{"formula": "delafossite copper indium oxide", "xc": "PET-OMAD-S (machine-learned potential)", "θD^el [K]": 316.9}
{"formula": "K3MoO3F3", "sg": "R3", "xc": "GGA-PBEsol", "elastic stiffness constant C33 [GPa]": 37.81, "elastic stiffness constant C44 [GPa]": 18.41, "ν_VRH": 0.302, "longitudinal sound velocity vl (polycrystalline) [km/s]": 4.200, "speed of sound (shear waves, polycrystal) [km/s]": 2.237, "θD^el [K]": 289.4}
{"formula": "BaZrAu2Ga2", "sg": "Amm2", "xc": "BEEF-vdW", "electronic density of states near the Fermi level (within about 0.4 eV) [states/eV per atom]": 0.480}
{"formula": "ScCoAl5", "sg": "P4/mmm", "xc": "r2SCAN-L", "volume [Å³ per atom]": 15.8}